DFT results

Crystal; Functional; Remark; Dielectric constant κ (static)
Si0.5La0.3B0.2O1.48N0.18 glass; DFT (r2SCAN); a learned potential made the glass; 10.8